| Compound | Space group | Case | Theory | Result |
|---|---|---|---|---|
| OsRu₂P₁₂ | P1, No. 1 | - | r²SCAN | calculated E_gap 1.37 eV |
| VNbTa₂N₄ | Pmm2, No. 25 | neutral v_Nb defect, simulation box of 32 atoms | r²SCAN | DOS near EF (about ±0.4 eV) 0.241 states/eV per atom; spin polarization around the Fermi energy 21.95 %; M_tot per cell 1.515 Bohr magnetons; maximum site-projected spin moment 0.430 Bohr magnetons |